First-principles data

| Formula | System | Method | Remark | Result |
|---|---|---|---|---|
| low-density a-InGaZnO4 (ρ = 5.53 g/cm³) | Zn atom (neighbours O at 1.87, 1.91 and 1.92 Å; H at 1.76 Å; nearest metal Zn at 2.81 Å; 1.76 Å from the defect) at interstitial H (charge 0; as H on metal; nearest metals Zn at 1.7 Å, Zn at 1.8 Å, Ga at 2.6 Å, Ga at 3.3 Å and Zn at 3.3 Å) | r²SCAN | a learned potential made the glass; the isotropic part lacks core polarization; this form is never the stable one in HSE06 | isotropic ⁶⁷Zn hyperfine coupling constant -35.5 MHz; ⁶⁷Zn hyperfine coupling Axx (smallest-magnitude principal value) -20.9 MHz; intermediate-magnitude principal value of the ⁶⁷Zn hyperfine tensor -36.4 MHz; zinc-67 principal hyperfine parameter A of largest magnitude -49.2 MHz |
| (101) surface of α-cristobalite SiO2 bearing 2.4 trimethylsiloxy and 2.4 OH groups per square nanometer | O atom (in C5H10O2; bonded to C, and to Si of the surface) of reacted tBuCOOH (turned into C6H13O2 (with CH3 from the slab, on Si)), adsorbed at an areal density of 0.61/nm² | r2SCAN+rVV10 | one of several forms of this termination; other products may be lower | O–C bond length 1.41 Å; adsorbate–surface O–Si bond length 1.65 Å; vertical distance above the highest heavy atom of the adsorbate-free surface -0.5 Å |